Simulation summary

Formula, System, Functional, Remark, Arrhenius activation energy of molecular desorption (250 °C) [eV], Log10 of the prefactor of molecular desorption in s⁻¹ (250 °C), Log10 of the rate constant of molecular desorption in s⁻¹ (150 °C), Log10 of the rate constant of molecular desorption in s⁻¹ (250 °C), Log10 of the rate constant of molecular desorption in s⁻¹ (350 °C)
non-crystalline SiO2 with 4.1 surface OH groups per square nanometer, "tetrakis(dimethylamido)hafnium adsorbed on a full inhibitor layer of trimethoxy(propyl)silane (bound by Si(nPr)(OMe)3 + H* → SiC5H13O2* + CH4O; 2.8 per nm²), less one molecule per cell,, simulation cell cross-section 1.45 nm²", transition-state theory on r²SCAN+rVV10, not checked against measurements; one patch of a glass that a learned potential made; the slab has a lower form; with estimated vibrations, 0.78, 19.1, 9.8, 11.6, 12.8